[rev-vdW-DF2] the reaction Ti(NH2)CpCl3* → TiCpCl3* + NH2* on N/Ti-terminated TiN(100): TS Ti···N distance (bond cleavage) = 3.36 Å, ν‡ (magnitude of the imaginary frequency, fixed slab) = 134 cm-1, net charge on the adsorbate at the saddle point (Bader partitioning) = -1.37 e, zero-point energy contribution to the forward activation barrier = -0.04 eV